Computed values

AlCV2 MAX phase, silver substitutional on aluminum, 1 in 8 | PBEsol | density of electronic states g(E) within roughly 0.4 eV on either side of the Fermi level: 0.572 states/eV per atom
GeMg2SiSr2 (#99), zinc substitutional on magnesium, 1 in 8 | HISS | density of electronic states g(E) within roughly 0.4 eV on either side of the Fermi level: 0.054 states/eV per atom
SnGe13 (P1), Sb substituting for Ge (site 12 of 13), 1 in 26 | r2SCAN | density of electronic states g(E) within roughly 0.4 eV on either side of the Fermi level: 0.190 states/eV per atom
As3Ca2Cu4Ge (#115), neutral arsenic vacancy (5-fold site), 30-atom cell | SCAN+rVV10 | density of electronic states g(E) within roughly 0.4 eV on either side of the Fermi level: 0.298 states/eV per atom
BiInN2Ti4 (#187), boron substitutional on nitrogen, 1 in 8 | HISS | density of electronic states g(E) within roughly 0.4 eV on either side of the Fermi level: 0.449 states/eV per atom
Ni5Al (Cmmm) | HSE06 (remark: doubtful: the cells may be in different spin or electronic states, so their differences needn't come from the stated change) | density of electronic states g(E) within roughly 0.4 eV on either side of the Fermi level: 0.280 states/eV per atom | spin polarization near the Fermi level: -17.93 % | maximum local spin moment: 0.814 Bohr magnetons
SnTi2 (#194), cobalt substitutional on tin, 1 in 12 | HSE06 | density of electronic states g(E) within roughly 0.4 eV on either side of the Fermi level: 0.637 states/eV per atom
corundum-type O3V2 (#167) | PBEsol | density of electronic states g(E) within roughly 0.4 eV on either side of the Fermi level: 0.514 states/eV per atom | spin polarization near the Fermi level: 22.34 % | maximum local spin moment: 0.868 Bohr magnetons [experimental value: ordered moment 1.2 μB (for V)]
Ti3Au2In (P4/mmm), neutral In interstitial, 24-atom cell | AM05 | density of electronic states g(E) within roughly 0.4 eV on either side of the Fermi level: 1.125 states/eV per atom | spin polarization near the Fermi level: 0.70 % | maximum local spin moment: 0.650 Bohr magnetons
GeIn4La3 (#140), tin substitutional on indium, 1 in 16 | HSE03 (remark: doubtful: the cells may differ in a second way, such as a distortion that only some of them made, so their differences needn't come from the stated change) | density of electronic states g(E) within roughly 0.4 eV on either side of the Fermi level: 0.507 states/eV per atom
Au2BiIn (#59), neutral antisite gold on the bismuth sublattice, 32-atom cell | vdW-DF3-opt2 | density of electronic states g(E) within roughly 0.4 eV on either side of the Fermi level: 0.394 states/eV per atom
Nb3Mo3AgAl (R3), neutral Nb-on-Mo antisite, 32-atom cell | r2SCAN+SOC | density of electronic states g(E) within roughly 0.4 eV on either side of the Fermi level: 1.022 states/eV per atom
Cu3O4Y (#223) | AM05 | density of electronic states g(E) within roughly 0.4 eV on either side of the Fermi level: 0.396 states/eV per atom
C8Mo2Si3Ti3 (#156) | r2SCAN+SOC | density of electronic states g(E) within roughly 0.4 eV on either side of the Fermi level: 0.321 states/eV per atom
AgGeSi2Sr2 (#69), neutral antisite germanium on the silicon sublattice, 24-atom cell | rMS-RPBEl | density of electronic states g(E) within roughly 0.4 eV on either side of the Fermi level: 0.209 states/eV per atom
La4Ni3Sb8 (#115), bismuth substitutional on antimony (site 3 of 4), 6.25% Bi | TM (remark: doubtful) | density of electronic states g(E) within roughly 0.4 eV on either side of the Fermi level: 0.591 states/eV per atom